Relaxed structures from a DFT study of Al on C's site next to interstitial C in C (Fd-3m)

They can include metastable forms, forms that only their symmetry keeps from distorting, and reference structures, such as a clean host or a free molecule. Many lattices were held, and may come from another functional. Learned potentials proposed many of the starting structures, and made any amorphous part.

A supercell with the defect (1 Al and 216 C atoms, net moment 1 μB), relaxed in HSE06:
217
Lattice="0 0 10.6793 0 -10.6793 0 10.6793 0 0" pbc="T T T"
C 4.15 -6.813 0.316
C 0.447 -10.235 0.446
C 4.007 -10.243 0.439
C 7.584 -10.243 0.439
C 5.824 -8.53 0.403
C 9.353 -8.459 0.443
C 7.585 -6.695 0.407
C 5.805 -4.902 0.405
C 9.367 -4.895 0.423
C 2.142 -4.76 0.359
C 3.996 -3.09 0.416
C 7.586 -3.1 0.415
C 2.223 -1.33 0.446
C 5.796 -1.304 0.414
C 9.348 -1.327 0.443
C 2.231 -8.459 0.451
C 0.454 -6.672 0.457
C 0.426 -3.087 0.452
C 4.948 -7.68 1.239
C 3.114 -9.359 1.333
C 6.699 -9.373 1.322
C 10.23 -9.355 1.338
C 8.462 -7.571 1.327
C 6.699 -5.817 1.268
C 10.239 -5.784 1.336
C 1.311 -3.967 1.327
C 8.488 -4.006 1.287
C 4.946 -3.927 1.268
C 3.119 -2.217 1.336
C 6.709 -2.159 1.277
C 10.226 -2.211 1.334
C 1.334 -0.446 1.338
C 4.901 -0.443 1.329
C 8.468 -0.441 1.331
C 1.319 -7.588 1.362
Al 3.217 -5.752 1.411
C 5.805 -6.797 2.089
C 7.608 -4.902 2.13
C 5.843 -3.008 2.108
C 2.221 -10.242 2.228
C 5.793 -10.242 2.222
C 9.347 -10.239 2.224
C 0.426 -8.475 2.227
C 4.008 -8.488 2.21
C 7.577 -8.467 2.218
C 9.339 -6.676 2.225
C 0.444 -4.896 2.231
C 2.233 -3.103 2.232
C 9.344 -3.118 2.216
C 0.443 -1.334 2.228
C 4.009 -1.331 2.228
C 7.578 -1.32 2.213
C 2.12 -6.789 2.369
C 4.326 -4.613 2.487
C 4.869 -6.027 2.897
C 6.704 -3.979 2.874
C 1.325 -9.36 3.123
C 4.896 -9.357 3.112
C 8.457 -9.349 3.114
C 6.671 -7.581 3.097
C 10.223 -7.566 3.121
C 8.439 -5.773 3.103
C 10.23 -4.006 3.116
C 1.336 -2.221 3.124
C 4.915 -2.207 3.116
C 8.44 -2.238 3.106
C 10.228 -0.452 3.117
C 3.113 -0.446 3.12
C 6.682 -0.445 3.114
C 3.086 -7.629 3.156
C 1.304 -5.806 3.161
C 5.547 -4.825 3.245
C 3.132 -3.958 3.186
C 0.434 -10.24 4.009
C 4.004 -10.24 4.01
C 7.567 -10.236 4.003
C 2.22 -8.497 4.036
C 5.787 -8.464 4
C 9.332 -8.449 4.007
C 0.415 -6.673 4.037
C 4.014 -6.712 3.994
C 7.523 -6.643 4.002
C 2.228 -4.898 4.026
C 9.33 -4.896 4.004
C 7.518 -3.154 3.982
C 0.442 -3.117 4.007
C 2.218 -1.325 4.018
C 5.788 -1.329 4.008
C 9.334 -1.346 4.002
C 4.001 -3.064 4.087
C 5.685 -4.857 4.569
C 3.11 -9.363 4.914
C 6.677 -9.348 4.893
C 10.226 -9.342 4.897
C 1.329 -7.572 4.907
C 4.908 -7.575 4.903
C 8.434 -7.551 4.895
C 3.129 -5.773 4.904
C 10.213 -5.787 4.909
C 1.332 -4.001 4.906
C 8.43 -4.021 4.891
C 3.105 -2.19 4.931
C 6.651 -2.236 4.899
C 10.226 -2.229 4.894
C 8.451 -0.451 4.892
C 1.325 -0.442 4.902
C 4.894 -0.442 4.9
C 6.674 -5.793 5.037
C 4.817 -3.911 5.128
C 2.22 -10.238 5.797
C 5.786 -10.234 5.784
C 9.341 -10.236 5.783
C 0.44 -8.456 5.791
C 4.005 -8.461 5.79
C 7.56 -8.455 5.786
C 2.229 -6.677 5.787
C 9.334 -6.67 5.794
C 0.437 -4.895 5.789
C 7.586 -4.896 5.847
C 2.211 -3.106 5.806
C 9.331 -3.118 5.778
C 0.436 -1.334 5.786
C 4.001 -1.312 5.81
C 7.561 -1.342 5.78
C 5.781 -6.71 5.851
C 3.946 -4.877 5.886
C 5.77 -3.05 5.886
C 1.33 -9.344 6.679
C 4.897 -9.349 6.675
C 8.456 -9.345 6.67
C 3.116 -7.566 6.679
C 6.676 -7.588 6.703
C 10.232 -7.566 6.676
C 1.332 -5.783 6.678
C 4.878 -5.792 6.723
C 8.471 -5.785 6.702
C 3.07 -3.997 6.731
C 6.679 -3.987 6.72
C 10.228 -4.004 6.673
C 1.323 -2.217 6.68
C 4.889 -2.18 6.73
C 8.452 -2.225 6.673
C 3.108 -0.436 6.683
C 6.674 -0.445 6.673
C 10.231 -0.443 6.674
C 0.444 -10.232 7.566
C 4.003 -10.234 7.562
C 7.569 -10.236 7.557
C 2.224 -8.456 7.566
C 5.789 -8.471 7.572
C 9.349 -8.457 7.562
C 0.446 -6.676 7.564
C 3.997 -6.683 7.585
C 7.579 -6.681 7.57
C 2.199 -4.891 7.591
C 5.786 -4.893 7.587
C 9.354 -4.895 7.573
C 0.436 -3.11 7.563
C 3.992 -3.099 7.591
C 7.572 -3.106 7.583
C 2.22 -1.323 7.564
C 5.784 -1.312 7.587
C 9.345 -1.333 7.561
C 3.117 -9.355 8.443
C 6.68 -9.354 8.449
C 6.696 -5.791 8.446
C 8.459 -0.442 8.448
C 10.238 -9.343 8.454
C 1.338 -7.562 8.458
C 4.899 -7.579 8.451
C 8.467 -7.572 8.452
C 3.106 -5.786 8.467
C 10.239 -5.782 8.451
C 1.319 -3.998 8.459
C 4.891 -3.999 8.466
C 8.467 -4 8.458
C 3.104 -2.202 8.453
C 6.68 -2.213 8.461
C 10.235 -2.22 8.451
C 1.332 -0.44 8.456
C 4.897 -0.434 8.457
C 2.225 -10.234 9.344
C 5.792 -10.24 9.33
C 9.351 -10.234 9.341
C 0.451 -8.453 9.347
C 4.005 -8.485 9.322
C 7.581 -8.467 9.33
C 5.819 -6.683 9.31
C 9.358 -6.679 9.338
C 0.436 -4.894 9.337
C 4.001 -4.895 9.342
C 7.581 -4.896 9.335
C 2.218 -3.083 9.322
C 5.788 -3.107 9.341
C 9.354 -3.109 9.34
C 0.444 -1.328 9.343
C 4.002 -1.322 9.34
C 7.573 -1.327 9.339
C 2.229 -6.674 9.353
C 4.905 -9.375 10.211
C 1.339 -9.343 10.238
C 8.466 -9.348 10.229
C 3.136 -7.596 10.208
C 6.696 -7.591 10.206
C 10.246 -7.563 10.238
C 1.328 -5.765 10.231
C 4.935 -5.814 10.184
C 8.473 -5.79 10.217
C 3.093 -3.961 10.197
C 6.69 -3.999 10.215
C 10.242 -4 10.228
C 1.329 -2.212 10.234
C 4.899 -2.206 10.22
C 8.468 -2.215 10.22
C 3.114 -0.444 10.235
C 6.685 -0.433 10.216
C 10.238 -0.441 10.232
